Calculated properties

| crystal | space group | functional | density of states at the Fermi energy [per eV per atom] |
|---|---|---|---|
| Ba$_{11}$In$_{6}$O$_{3}$ | I4/mcm, No. 140 | r2SCAN meta-GGA | 0.66 |
| La4SbAs2Se | P2/m | r²SCAN+rVV10 | 0.28 |
| Mg$_{2}$HfZn$_{9}$ | R$\bar{3}$m, No. 166 | r2SCAN meta-GGA | 0.35 |
| Sc$_{2}$PtZn | Fm$\bar{3}$m, No. 225 | r2SCAN meta-GGA | 0.50 |
| Sr$_{2}$Pt$_{3}$CuSb$_{4}$ | P$\bar{4}$m2, No. 115 | r2SCAN meta-GGA | 0.36 |
| Ni$_{2}$PtBi$_{6}$ | P$\bar{3}$1m, No. 162 | r²SCAN+rVV10 | 0.42 |
| Sr$_{3}$Ag$_{4}$Zn$_{4}$ | Immm, No. 71 | r2SCAN meta-GGA | 0.50 |
| Sc$_{2}$MgIn | Cmcm, No. 63 | r2SCAN meta-GGA | 0.59 |
| La$_{2}$PtTe | P6$_{3}$/mmc, No. 194 | r²SCAN+rVV10 | 0.33 |
| Sr$_{2}$AlS$_{8}$O$_{28}$ | P2$_{1}$/c, No. 14 | r2SCAN meta-GGA | 0.22 |
| WMnRu$_{2}$ | Fm$\bar{3}$m, No. 225 | r2SCAN meta-GGA | 0.24 |
| Y$_{4}$SiSe$_{3}$ | Pm$\bar{3}$m, No. 221 | r2SCAN meta-GGA | 0.32 |
| LaAcTh2As4 | P2/m | r²SCAN+rVV10 | 0.40 |
| Ba2Au3GaAl4 | P-4m2 | r2SCAN meta-GGA | 0.53 |
| Ca$_{6}$GeSi$_{2}$ | Immm, No. 71 | r2SCAN meta-GGA | 0.16 |
| V$_{4}$Ru$_{3}$Pt$_{2}$ | C2/m, No. 12 | r2SCAN meta-GGA | 0.74 |